Compound & Space group & Method & Remark & Energy of formation [eV/atom] \\
\hline
tetragonal ScHfIr₂ intermetallic & P4/mmm, #123 & DFT (r2SCAN) & - & -1.06 \\
tetragonal Zn₂HgSSe₂ & I-4m2, #119 & hybrid DFT (HSE06) & - & -0.68 \\
tetragonal ordered Ca₃Sn₀.₅Si₀.₅O & I4/mmm, #139 & DFT (r2SCAN) & - & -1.72 \\
monoclinic calcium manganese chloride (CaMnCl₆) & C2, #5 & DFT (r2SCAN) & doubtful: it includes the strain energy of another functional's geometry & -1.72 \\